First-principles data

BBe₂Ni in Fm3̄m / PBE / magnetic moment: 0.00 Bohr magnetons per atom
Sn₆ThV₆ in P6/mmm / r2SCAN+rVV10 / magnetic moment: 0.00 Bohr magnetons per atom